At the SevenNet-0 (machine-learned potential) level, In5AlP6 in R3 shows a lowest optical phonon at the zone centre (negative if imaginary) of 66.15 cm⁻¹.

According to DFT (r2SCAN), LaTaN2O in Pmc21 has a lowest optical phonon at the zone centre (negative if imaginary) of 68.00 cm⁻¹.

According to DFT (r2SCAN), L10 NiFe has a lowest optical phonon at the zone centre (negative if imaginary) of 213.3 cm⁻¹.

According to DFT (r2SCAN), Zr3RuCd2 in P4/mmm has a lowest optical phonon at the zone centre (negative if imaginary) of 63.55 cm⁻¹.